DFT results

* Pd3TeSe5 in P3m1: rVV10 elastic constant C33 69.06 GPa, elastic constant C44 14.02 GPa, Poisson's ratio (Hill average) 0.348
* Cu2Hf2Si2AsP in P4mm: HSE06 elastic constant C33 203.8 GPa, elastic constant C44 91.80 GPa, Poisson's ratio (Hill average) 0.232, longitudinal speed of sound in a polycrystal 5.496 km/s, transverse speed of sound in a polycrystal 3.248 km/s, elastic Debye temperature 430.0 K